Computed values

According to HSE06 hybrid DFT, FrRuCl2F4 (P-1) (remark: not the ground state; doubtful: the cell and its end members may not have kept one structure) has a mixing enthalpy with respect to R-3 FrRuF6 and R-3 FrRuCl6 of 9.575 meV per atom. According to PET-MAD-S 1.6+D3(BJ) (machine-learned potential), CuAu-ordered CuAlSe2 ([110] axis strained by +1.6%, remaining dimensions unchanged) (remark: without LO-TO splitting) has a highest phonon wavenumber at q = 0 (without LO–TO splitting) of 384 cm⁻¹. At the r2SCAN meta-GGA level, TiSe (P-6m2, No. 187) shows an a-axis length of 3.418 Å, a cell parameter along the c axis of 3.380 Å, a theoretical density of 6.159 g/cm^3, a ⟨dNN⟩ of 2.598 Å and a mean separation ⟨d⟩ between selenium and its 6 closest neighbors of 2.598 Å. According to PET-MAD-S 1.6 (machine-learned potential), YIn4N5 (I-4m2) has an E_form of -0.4 eV/atom.